First-principles data

Crystal, Space group, System, Method, Remark, Result
ferroelectric orthorhombic ZrO₂, -, interstitial boron (Bᵢ), r2SCAN with HSE06 band edges, a lower state may be missing; the host's gap may be too narrow, transition level (3+/-) above Ev 4.08 eV; transition level (3+/-) below Ec 1.42 eV
gas-phase fragmentation of the AsHBr⁻ anion to H⁻ and neutral AsBr, -, -, ωB97M-V//ωB97X-D3(BJ), not checked against measurements, energy change on dissociation at 0 K 3.59 eV
an isolated pair of neutral He and Co atoms, -, lowest electronic state found, scalar-relativistic r2SCAN, -, HOMO energy at 1.2 Å -4.29 eV; HOMO energy at 1.3 Å -4.22 eV; HOMO energy at 1.4 Å -3.99 eV; HOMO energy at 1.5 Å -3.86 eV; HOMO energy at 1.6 Å -3.72 eV; HOMO energy at 1.8 Å -3.55 eV
gas-phase dissociation NHtBu → tBu + NH, -, parent molecule: tert-butylaminyl radical, B2GP-PLYP-D3(BJ)//ωB97X-D3(BJ), not checked against measurements, dissociation energy at 0 K 3.20 eV
gaseous Ir(NH2)3, -, name: triamidoiridium, ωB97M-V//ωB97X-D3(BJ), -, spin degeneracy of the electronic ground state 1
β-Si₃N₄, -, "rhenium on the silicon site (ReSi), net spin moment: 1 μB for charge +2, 2 μB for charge +1", hybrid DFT (HSE06), such energies were too low in their lab check, "photon energy of vertical emission on electron capture at charge +2, if radiative 4.19 eV; vertical photoionisation energy for electron release from charge state +1 5.77 eV; vertical photoionization energy for hole emission from charge state +2 1.58 eV"
gas-phase HCS fragmenting into CH and atomic sulfur, -, -, PBE0-D3(BJ)//ωB97X-D3(BJ), not checked against measurements, dissociation energy at 0 K 6.18 eV
"Ta-doped InGaZnO₄ (R3m, 25% of In sites substituted, 3.1×10²¹ cm⁻³)", -, "crystal with separate Ga and Zn layers, neutral dopants in a periodic supercell, undoped r2SCAN lattice parameters, without SOC", HSE06 on r2SCAN geometries, not checked against measurements, "doping-induced valence band edge shift (aligned at the host cores) 0.037 eV; Bloch character retained by the valence band edge 98 %; fraction of the valence band edge state on tantalum 0.1 %; Ev(minority spin) − Ev(majority spin) -0.001 eV; conduction-band shift ΔEc relative to the undoped crystal, aligned at the host cores -0.259 eV; remaining spectral weight at the bottom of the conduction band 77 %"
Cu, Fm-3m, "Al-Al pair (Al on Cu's site), 108-site supercell, 4.39 Å apart, on lattice sites 4.37 Å apart, sharing 2 host neighbours", DFT (r2SCAN), this method missed its lab check on indium's pairs in Cu and Ag; may not be converged with the k-mesh, "E_bind (> 0 attractive, < 0 repulsive) -0.001 eV"
monoclinic HfO₂, P2₁/c, "molybdenum on the hafnium site (MoHf), net spin moment: 0 μB for charge +2, 1 μB for charge +1", hybrid DFT (HSE06), such energies were too low in their lab check, "photon energy of vertical emission on electron capture at charge +2, if radiative 2.82 eV; vertical photoionisation energy for electron release from charge state +1 4.69 eV"
gas-phase reaction HF + Si(OCH3)(OSiH3)3 → CH3OH + SiF(OSiH3)3, -, second reactant: a molecular model of a methoxy group; surface modeled: silica, transition-state theory with Eckart tunneling on PBE0-D3(BJ)//ωB97X-D3(BJ), not checked against measurements, "log10 rate constant (cm3 molecule-1 s-1, 100 °C, high-P limit) -22.6; log10 rate constant (cm3 molecule-1 s-1, 200 °C, high-P limit) -20.8; log10 rate constant (cm3 molecule-1 s-1, 300 °C, high-P limit) -19.7; log10 rate constant (cm3 molecule-1 s-1, 400 °C, high-P limit) -18.8"
gas-phase dissociation Ga(MeCp)Me → GaMe + MeCp, -, -, ωB97M-V//ωB97X-D3(BJ), not checked against measurements, dissociation energy at 0 K 1.11 eV
gas-phase reaction GeH2(NMe2)2 → GeH2(NMe2) + NMe2, -, -, a collision-limit estimate on ωB97M(2)//PBE0-D3(BJ), not checked against measurements, log10 of the upper limit to the high-pressure-limit rate constant (s⁻¹) at 200 °C -13.2; log10 of the upper limit to the high-pressure-limit rate constant (s⁻¹) at 300 °C -7.3; log10 of the upper limit to the high-pressure-limit rate constant (s⁻¹) at 400 °C -3.3
clean GaN(10-10), -, "ordered monolayer of the thiol C12H26S (R-SH → RS* + H*, R = dodecyl, H* on a surface anion), 2.43 molecules/nm², 2 per cell", optB88-vdW on rev-vdW-DF2 geometries, not checked against measurements, "average reaction energy per adsorbate (uncoated surface and gas as reference, negative = favourable) -4.02 eV"
amorphous SiO₂ surface with an OH density of 4.1 nm⁻², -, "tricarbonyl(1,3-cyclohexadiene)ruthenium adsorbed on a full inhibitor layer of bis(dimethylamino)dimethylsilane (bound by SiMe2(NMe2)2 + H* → SiC4H12N* + C2H7N; 2.1 per nm²), 1.45 nm² surface unit cell", rev-vdW-DF2//r2SCAN+rVV10, not checked against measurements; one patch of a glass that a learned potential made; the slab has a lower form, ΔE_ads for the molecularly adsorbed state (negative = stable) -0.68 eV
dissociation of gaseous P(OH)₂ into P(OH) and OH, -, -, r2SCAN-D4//ωB97X-D3(BJ), not checked against measurements, dissociation energy at 0 K 3.97 eV